Crystal  Symmetry  Method  Remark  Bulk modulus K [GPa]
orthorhombic Mg3HfZr2Ni3  Amm2, No. 38  SevenNet-0 (machine-learned potential)  doubtful: it relaxed to a cell whose proportions differ from the given one's by over 8%  98